Simulation summary

Hg2Cd3SeS4 (space group I-4m2, #119) by r²SCAN+rVV10 -> formation energy -0.55 eV atom⁻¹
Ag2GaAlSe4 (space group I-4, #82) by r²SCAN -> formation energy -0.64 eV atom⁻¹